* amorphous SiO2 with 4.1 OH per nm², reaction O-SiH3* + H2O → O-SiH2(OH)* + H2 (co-reactant's ligand exchange; following O-H* + SiH3(NiPr2) → O-SiH3* + HNiPr2; the grafted Si is bonded to one O of the surface), 1.45 nm² cell: transition-state theory on ωB97M-V//r2SCAN+rVV10 with a CCSD(T) cluster correction (remark: r2SCAN+rVV10 missed its lab check on barriers; one patch of a glass that a learned potential made) log10 of the rate of crossing the barrier in s⁻¹ (from the gas at 1 Torr, per free site, 100 °C) -11.0, log10 of the rate of crossing the barrier in s⁻¹ (from the gas at 1 Torr, per free site, 200 °C) -8.8, log10 of the rate of crossing the barrier in s⁻¹ (from the gas at 1 Torr, per free site, 300 °C) -7.3, log10 of the rate of crossing the barrier in s⁻¹ (from the gas at 1 Torr, per free site, 400 °C) -6.3, log10 of the rate constant of crossing the barrier in s⁻¹ (from the adsorbed state, 100 °C) -8.0, log10 of the rate constant of crossing the barrier in s⁻¹ (from the adsorbed state, 200 °C) -4.2
* Si(110) surface covered with adsorbed hydrogen, reaction GeH4(g) + H* → GeH3* + H2(g) (exchange with a surface group; the molecule's Ge atom gives one of its own H atoms to the leaving group, and takes the surface's) at a surface Si atom, 1.25 nm² slab cell: transition-state theory on ωB97M-V//r2SCAN+rVV10 (remark: not checked against measurements) log10 of the rate of crossing the barrier in s⁻¹ (from the gas at 1 Torr, per free site, 400 °C) -10.1, log10 of the rate of crossing the barrier in s⁻¹ (from the gas at 1 Torr, per free site, 600 °C) -6.5, log10 of the rate of crossing the barrier in s⁻¹ (from the gas at 1 Torr, per free site, 800 °C) -4.2, log10 of the rate of crossing the barrier in s⁻¹ (from the gas at 1 Torr, per free site, 1000 °C) -2.5